- Hf₇C₅Cl₄ in P3̄m1: r2SCAN meta-GGA volume 16 Å³/atom
- iron aluminum germanide (Fe₂AlGe₂) in P4̄c2, (113) surface: r2SCAN meta-GGA surface energy 1.1 J/m2
- zirconium niobium carbide (ZrNb₅C₅) in C2/m: r2SCAN meta-GGA shear modulus 165 GPa, Young's modulus 409 GPa
- aragonite-type NdBO₃: r2SCAN meta-GGA mean linear thermal expansion at 300 K in the full quasi-harmonic approximation by r2SCAN 12.6 10⁻⁶/K, share of the positive part of the expansion at 300 K that modes with a negative Grüneisen parameter cancel, by r2SCAN 0.00 %, lowest thermal expansion in any direction at 300 K by r2SCAN 7.4 10⁻⁶/K, highest thermal expansion in any direction at 300 K by r2SCAN 18.4 10⁻⁶/K, spread of the thermal expansion among the three axes at 300 K by r2SCAN 11.0 10⁻⁶/K, thermal expansion along the least expanding axis at 300 K by r2SCAN 7.4 10⁻⁶/K
- iron gallium aluminum telluride (Fe₂GaAl₂Te₂) in P3̄m1: r2SCAN meta-GGA shear modulus 19 GPa, Young's modulus 48 GPa
- scandium ruthenium zinc hydride (ScRuZnH₆) in F4̄3m: r2SCAN meta-GGA magnetic moment 0.0 μB/atom
- indium chloride (InCl₃) in C2/m: r2SCAN meta-GGA formation energy -1.4 eV/atom [lab value: formation enthalpy = -128.4 kcal/mol (298 K)]
- lithium cadmium bromide (Li₂CdBr₄) in Cmmm: DD-r2SCANH with spin-orbit coupling excess of the least direct gap over the band gap by DD-r2SCANH 0.04 eV
- BaY3(O2)F9 in P-6m2: r2SCAN+rVV10 density 4.30 g/cm³, energy above competing phases 153 meV/atom, cohesive energy 5.90 eV/atom
- LiCaPO4 in P31c, (10-11) surface: DFT (PBEsol) surface energy 0.8 J/m2
- MnGeO4 in Pmn21: r2SCAN, at 300 K with vibrations volume at 300 K with vibrations by r2SCAN 9.33 Å³ per atom
- potassium barium silver telluride (KBa₂Ag₃Te₆) in Immm: r2SCAN+rVV10, for the best-conducting or the mean polarisation energy of the lowest plasmon for the best-conducting or the mean polarisation 1.97 eV
- Sr3Fe2Nb4O11 in P4/mmm: r2SCAN meta-GGA formation energy -2.7 eV/atom
- calcium titanium oxide (CaTiO₃) in R3c, (011̄5) surface: r2SCAN meta-GGA surface energy 1.5 J/m2
- cerium tantalum sulfide (CeTa₃S₆) in R32: r2SCAN meta-GGA density 6.90 g/cm³, energy above competing phases -63 meV/atom, cohesive energy 6.14 eV/atom
- VReS4 in Pbcm: r2SCAN+rVV10 magnetic moment 0.0 μB/atom
- K-Sr-Sn-Bi compound K₄Sr₁₂Sn₇Bi₁₂ in P4̄3n, temperature: 300: Boltzmann equation in PET-MAD, on a structure that the potential relaxed and DFT didn't mean lattice thermal conductivity at 300 K by the Boltzmann equation in a learned potential 0.23 W/(m K), lattice thermal conductivity in its best direction at 300 K by the Boltzmann equation in a learned potential 0.23 W/(m K), lattice thermal conductivity in its worst direction at 300 K by the Boltzmann equation in a learned potential 0.23 W/(m K), ratio of the best direction's lattice thermal conductivity to the worst's at 300 K by the Boltzmann equation in a learned potential 1.00, mean lattice thermal conductivity with one isotope of each element at 300 K by the Boltzmann equation in a learned potential 0.23 W/(m K), mean width of the phonons, as a share of their frequency, at 300 K by the Boltzmann equation in a learned potential 5.76 %
- SiSF₈ in Cmm2: HSE06+D3 formation energy -2.5 eV/atom
- thallium barium tin telluride (Tl₂BaSnTe₄) in I4̄2d: r2SCAN+rVV10 density 6.52 g/cm³, energy above competing phases 26 meV/atom, cohesive energy 3.29 eV/atom, states at Fermi level 0.01 per eV per atom
- cesium magnesium titanium telluride (Cs₂MgTiTe₄) in C2/c: HSE06 hybrid DFT calculated least direct gap 1.84 eV, calculated band gap with spin-orbit coupling 1.71 eV
- FePdP in P-62m: r2SCAN meta-GGA formation energy -0.2 eV/atom
- YThO₂N in Ibca: r2SCAN meta-GGA density 7.35 g/cm³, cohesive energy 7.26 eV/atom
- zinc iron gallium oxide (ZnFeGaO₄) in Imma: r2SCAN+U magnetic moment 0.0 μB/atom
- sodium tin nitride (NaSnN) in R3m: HSE06+D3 formation energy -0.2 eV/atom